Task: estimate the HSE06 result for MnPd15AsS15 (P1).
Answer: theoretical band gap 0.11 eV